First-principles data

r2SCAN+rVV10 predicts that the ligand transfer O* + NbCl5 → O-NbCl4* + Cl*, which hands Cl to a top Zr atom (originally bonded to 6 O) on bare monoclinic ZrO2(-111) (1.33 nm² cell) has a Cl-Zr separation at the saddle point (bond formed in the reaction) of 2.47 Å, a Nb-O separation at the saddle point (bond formed in the reaction) of 1.81 Å, a Nb-Cl separation at the saddle point (bond broken in the reaction) of 3.36 Å and a lower bound on the magnitude of the transition-state imaginary frequency of 74 1/cm.